Calculated properties

With r2SCAN-D4/SMD//B3LYP-D4, we obtain for the aqueous cleavage of the Si-O bond of SiF2-O in the ring SiF2O(SiH2O)4 (a cluster model of SiO2) by water (helped by H3PO4) (3 further explicit waters, etchant at 1 mol/L, associative path) (remark: this method missed its lab check; in ωB97M-V/SMD it lies below a neighboring minimum, so is no barrier from that side) a free energy of the hydrogen-transfer transition state TS2 with respect to the isolated reactants at 25 °C of 33.3 kJ/mol.

Calculations on the aqueous oxidation of the In-P bond of In(OH)2(H2O)-PH2 (a cluster model of InP) by H2O2 (3 further explicit waters, etchant at 1 mol/L, multistep oxidation) with LC-ωPBE-D3(BJ)/SMD//B3LYP-D4 (remark: this method missed its lab check; in ωB97M-V/SMD it lies below a neighboring minimum, so is no barrier from that side; includes the metal's uptake of water; the metal may hold too few waters) yield a ΔG(TS2, 2 H transfers) vs. separated reactants at 25 °C of -310.5 kJ/mol.